Compound  Symmetry  Case  lab value  Functional  Result
MgAl2Te4  I-4  -  -  LAK  hole effective mass m_h* harmonically averaged over directions 0.446 m_e
chalcopyrite AgInSe2  I-42d  -  band gap 1.24 eV (chalcopyrite, direct)  HISS  calculated electronic band gap 1.42 eV
Sc2Ru3In  Cmmm  -  -  PBEsol  room-temperature resistivity 18.9 μΩ-cm
ScGa2AlN4  P-4m2  -3% biaxial strain in the (110) plane  -  PBEsol  energy relative to the unstrained structure 15.20 meV per atom; average in-plane stress (tensile positive) -6.917 GPa
WAl5  R32  +3.6% uniaxial strain along [1-100]  -  r²SCAN  lowest zone-center optical phonon frequency (negative if imaginary) 149.3 cm^-1
CsRbBr4  C2/m  -  -  SG4  compression modulus 9 GPa
PbGe3  I-42d  -  -  r²SCAN  cell volume per atom 27.0 Å³ per atom
CrAgSe4  P2/m  -  -  GAM  cell volume per atom 25.2 Å³ per atom